Compound	Space group	System	Theory	Result
ordered Si0.5Ge0.5	P3m1, No. 156	under biaxial strain of +3.6% in the (0001) plane, other dimensions fixed	LAK	strain energy Es 35.09 meV/atom; average in-plane normal stress (+ tensile, − compressive) 6.481 GPa
In3TlPAs3	Amm2, No. 38	-	GFN1-xTB (tight binding)	lowest zone-center optical phonon frequency (negative if imaginary) 22.29 cm^-1
MoReS2Te2	Pm	-	PBE+D3(BJ)	formation enthalpy -0.39 eV/atom
SiPb	I-4m2, No. 119	lattice parameters set to SiSn values	GGA-PBE	electronic DOS in a window of about ±0.2 eV centered on the Fermi energy 0.410 states/eV per atom; average Fermi velocity 12.88 10⁵ m/s